Relaxed structures from a DFT study of an ordered monolayer of the phosphonic acid C12H27O3P (R-PO(OH)2 → RPO3H* + H*, R = dodecyl, H* on a surface anion) on bare tetragonal SrTiO3(001), TiO2-ended

They can include metastable forms, forms that only their symmetry keeps from distorting, and reference structures, such as a clean host or a free molecule. Many lattices were held, and may come from another functional. Learned potentials proposed many of the starting structures, and made any amorphous part.

A slab (24 C, 54 H, 54 O, 2 P, 12 Sr and 18 Ti atoms), relaxed in rev-vdW-DF2 with the first 30 atoms held:
164
Lattice="-5.5023 11.0046 0 -5.5023 -5.5023 0 0 0 48" pbc="T T F"
O -4.134 -4.062 1.019
O -6.871 -1.326 1
O -4.126 -1.311 1.007
O -1.369 -1.326 1
O -6.892 1.425 1.011
O -4.134 1.44 1.019
O -1.39 1.425 1.011
O -9.629 4.192 1.007
O -6.871 4.176 1
O -4.126 4.192 1.007
O -6.892 6.927 1.011
O -4.134 6.943 1.019
Ti -5.51 -0.082 1.092
Ti -8.258 2.672 1.094
Ti -2.755 2.672 1.094
Ti -5.51 5.42 1.092
Ti -8.258 8.175 1.094
Ti -5.51 10.922 1.092
Sr -5.503 -2.794 2.84
Sr -2.763 -0.042 2.839
Sr -5.503 2.709 2.84
Sr -8.266 5.46 2.839
Sr -2.763 5.46 2.839
Sr -5.503 8.211 2.84
O -2.747 -2.715 2.94
O -5.512 0.015 2.94
O -0.01 0.015 2.94
O -8.249 2.787 2.94
O -2.747 2.787 2.94
O -5.512 5.518 2.94
O -6.81 1.485 4.817
O -1.277 1.452 4.816
O -6.791 6.974 4.816
O -6.957 -1.294 4.917
O -1.444 -1.287 4.911
Ti -0.024 -0.017 4.881
O -4.056 1.308 4.901
Ti -8.25 2.715 4.879
O -6.968 4.215 4.931
O -9.555 6.8 4.923
O -4.048 6.826 4.899
O -4.202 -1.423 5.015
Ti -5.53 -0.012 4.961
Ti -2.743 2.71 4.957
O -9.7 4.068 5.049
O -4.186 4.063 5.013
Ti -5.532 5.489 4.963
Ti -8.244 8.21 4.964
Sr -2.768 -0.014 6.832
Sr -2.775 5.486 6.832
Sr -5.503 -2.731 6.852
O -0.169 0.117 6.911
O -5.687 0.158 6.886
O -8.121 2.604 6.912
O -2.6 2.566 6.883
Sr -5.484 2.739 6.856
Sr -8.219 5.532 6.906
O -5.611 5.63 6.864
O -8.136 8.145 6.871
Sr -5.545 8.207 6.907
O -4.107 -1.382 8.431
O -4.133 4.151 8.421
O -4.234 -4.115 8.747
O -6.899 -1.399 8.74
O -4.152 1.35 8.742
Ti -8.339 2.755 8.718
O -9.62 4.139 8.728
Ti -10.914 5.511 8.716
O -1.387 -1.378 8.824
Ti -2.84 2.966 8.85
O -6.845 4.058 8.76
O -4.09 6.892 8.796
Ti -5.291 -0.087 8.862
Ti -5.593 5.474 8.909
O -6.911 6.841 8.932
Ti -8.164 8.29 8.914
O -1.39 1.272 9.485
O -6.955 1.384 9.519
H -7.53 0.692 9.917
H -2.078 0.682 9.864
H -6.087 -3.346 10.747
O -3.258 -2.397 10.764
O -5.097 -0.582 10.796
H -6.083 2.21 10.773
O -3.323 3.156 10.77
O -5.11 5.029 10.767
P -4.535 -1.859 11.447
P -4.574 3.748 11.444
O -5.637 -2.984 11.576
O -5.714 2.666 11.597
H -7.674 -0.579 12.44
H -2.245 -0.526 12.53
H -3.379 6.188 12.749
H -3.556 0.605 12.907
C -4.094 -1.484 13.144
C -4.095 4.172 13.116
C -2.98 5.23 13.13
C -3.077 -0.337 13.234
H -3.677 -2.411 13.575
H -3.745 3.237 13.588
H -5.018 -1.249 13.701
H -4.985 4.513 13.671
H -6.065 0.855 13.855
H -0.702 0.825 14.017
H -7.307 1.994 14.362
C -7.903 -0.081 14.531
C -2.51 -0.19 14.647
C -6.848 1.021 14.62
H -1.978 1.911 14.562
C -1.491 0.941 14.784
H -2.03 -1.144 14.938
H -7.459 -1.04 14.865
H -3.218 5.638 15.245
H -3.337 -0.036 15.366
H -4.393 2.086 15.388
H -4.542 -3.505 15.568
H -5.657 3.19 15.945
C -6.213 1.1 16.008
H -5.808 -2.416 16.149
H -5.734 0.128 16.244
C -0.855 0.992 16.174
C -5.179 2.214 16.157
C -5.326 -3.396 16.341
H -0.372 0.018 16.385
H -7.006 1.234 16.769
H -1.647 1.106 16.939
H -2.736 3.294 16.908
H -2.876 -2.328 17.121
C -4.525 2.253 17.537
H -4.006 4.354 17.528
C -4.673 -3.376 17.723
H -4.157 -1.275 17.729
H -4.028 1.282 17.73
C -3.506 3.381 17.698
C -3.656 -2.249 17.902
H -9.678 6.656 17.904
H -5.308 2.351 18.313
H -6.551 -1.048 18.428
H -5.457 -3.289 18.498
H -1.203 -1.161 18.711
H -7.821 -0.006 19.078
C -2.823 3.392 19.066
C -7.312 -0.978 19.23
H -2.316 2.42 19.225
C -2.995 -2.235 19.281
H -2.519 -0.125 19.271
H -7.978 7.806 19.448
C -2.006 -1.086 19.47
H -3.591 3.467 19.86
H -4.843 0.138 19.965
H -3.778 -2.174 20.06
H -10.591 5.576 20.319
C -6.613 -0.975 20.59
H -6.091 -1.939 20.73
C -5.618 0.175 20.747
H -6.124 1.151 20.662
C -1.384 -1.039 20.866
H -0.922 1.092 20.898
C -0.411 0.127 21.048
H -6.366 9.011 21.064
H -7.374 -0.922 21.39
H -2.191 -0.969 21.618
H -5.111 0.145 21.724
H -5.472 -5.366 22.056

A slab (24 C, 54 H, 54 O, 2 P, 12 Sr and 18 Ti atoms), relaxed in rev-vdW-DF2 with the first 30 atoms held:
164
Lattice="-5.5023 11.0046 0 -5.5023 -5.5023 0 0 0 48" pbc="T T F"
O -4.134 -4.062 1.019
O -6.871 -1.326 1
O -4.126 -1.311 1.007
O -1.369 -1.326 1
O -6.892 1.425 1.011
O -4.134 1.44 1.019
O -1.39 1.425 1.011
O -9.629 4.192 1.007
O -6.871 4.176 1
O -4.126 4.192 1.007
O -6.892 6.927 1.011
O -4.134 6.943 1.019
Ti -5.51 -0.082 1.092
Ti -8.258 2.672 1.094
Ti -2.755 2.672 1.094
Ti -5.51 5.42 1.092
Ti -8.258 8.175 1.094
Ti -5.51 10.922 1.092
Sr -5.503 -2.794 2.84
Sr -2.763 -0.042 2.839
Sr -5.503 2.709 2.84
Sr -8.266 5.46 2.839
Sr -2.763 5.46 2.839
Sr -5.503 8.211 2.84
O -2.747 -2.715 2.94
O -5.512 0.015 2.94
O -0.01 0.015 2.94
O -8.249 2.787 2.94
O -2.747 2.787 2.94
O -5.512 5.518 2.94
O -4.235 -1.471 4.815
O -4.208 4.023 4.847
O -9.743 4.052 4.829
O -6.979 -1.278 4.944
O -1.474 -1.255 4.944
O -4.025 1.284 4.893
Ti -2.774 2.715 4.879
O -6.967 4.231 4.89
Ti -5.507 5.467 4.938
O -9.542 6.791 4.906
O -4.032 6.8 4.906
Ti -5.504 10.963 4.883
Ti -2.779 -2.763 4.969
Ti -5.507 -0.057 4.966
O -6.796 1.476 5.026
O -1.276 1.48 4.984
Ti -8.263 2.733 4.96
O -6.797 6.98 4.993
Sr -8.226 5.496 6.83
Sr -5.497 -2.766 6.892
O -2.893 -2.617 6.89
O -5.334 -0.118 6.893
Sr -2.791 -0.041 6.902
Sr -5.52 2.746 6.878
O -2.825 2.78 6.885
O -8.378 2.959 6.882
O -10.874 5.437 6.918
O -5.392 5.403 6.851
Sr -2.797 5.471 6.87
Sr -5.499 8.224 6.858
O -6.902 1.344 8.442
O -6.873 6.848 8.436
O -6.767 -1.434 8.733
Ti -0.121 0.034 8.739
Ti -2.855 2.727 8.717
O -4.127 7.019 8.705
O -4.112 -4.092 8.83
O -4.136 1.441 8.833
O -1.4 1.35 8.814
O -6.865 4.157 8.768
Ti -5.541 5.409 8.841
O -6.75 9.595 8.782
Ti -5.638 -0.03 8.893
Ti -8.204 2.6 8.865
O -4.05 4.214 8.905
Ti -8.165 8.045 8.896
O -3.941 -1.213 9.21
O -9.583 4.263 9.506
H -3.331 -0.598 9.671
H -8.916 4.884 9.873
O -6.068 0.347 10.787
O -7.755 2.324 10.824
O -5.679 6.056 10.761
O -7.644 7.764 10.81
H -4.866 8.864 10.773
H -3.821 5.792 11.214
P -7.244 1.04 11.493
P -6.333 7.284 11.453
O -2.963 5.525 11.636
O -5.288 8.461 11.6
H -7.698 5.017 12.355
H -6.96 -1.49 12.878
H -5.978 2.229 13.088
H -8.784 6.218 13.079
C -6.685 6.783 13.136
C -6.662 1.364 13.166
C -7.802 5.726 13.198
H -5.012 -0.041 13.322
H -5.743 6.372 13.539
H -1.624 1.629 13.702
H -8.931 3.323 13.681
H -6.934 7.678 13.731
C -5.962 0.17 13.843
H -7.535 1.689 13.751
C -6.813 -1.102 13.9
H -7.824 -0.85 14.273
H -5.206 -2.465 14.428
H -6.767 4.413 14.548
C -7.747 4.928 14.502
C -8.857 3.885 14.632
H -2.003 -0.761 14.653
C -1.602 2.031 14.734
H -3.918 6.718 14.726
C -6.23 -2.216 14.768
H -9.838 4.384 14.75
H -5.696 0.482 14.871
H -2.648 2.314 14.971
H -7.763 5.617 15.368
H -5.613 -4.854 15.478
H -4.372 4.444 15.607
C -2.052 -0.303 15.661
C -1.156 0.936 15.701
C -3.982 7.159 15.74
H -6.132 -1.865 15.814
H -3.105 0.01 15.801
H -7.55 2.602 15.777
C -8.614 2.912 15.791
H -8.247 8.004 15.779
H -5.046 7.427 15.882
H -4.813 2.075 16.467
H -6.176 9.276 16.539
H -8.005 0.346 16.608
C -1.698 -1.349 16.72
H -1.145 1.344 16.731
C -4.4 4.812 16.653
C -2.685 -2.516 16.773
H -8.758 3.428 16.758
C -3.573 6.093 16.756
H -5.463 5.04 16.864
H -3.698 -2.119 16.972
H -9.168 5.923 17.029
H -2.874 3.443 17.343
H -5.297 -0.309 17.36
C -4.787 2.441 17.514
C -3.924 3.7 17.587
H -6.891 6.943 17.567
H -1.667 -0.861 17.714
H -5.833 2.7 17.769
H -3.653 6.503 17.782
C -7.846 7.438 17.831
C -8.937 6.38 18.008
H -3.28 1.028 18.146
H -4.368 -4.127 18.333
C -5.22 0.088 18.386
C -4.309 1.314 18.43
H -3.913 4.075 18.628
H -6.241 0.339 18.718
H -7.642 4.762 18.69
H -7.668 7.94 18.802
H -4.846 -0.724 19.03
C -8.559 5.288 19.008
H -9.357 4.536 19.11
H -4.246 1.693 19.467
H -8.366 5.713 20.006
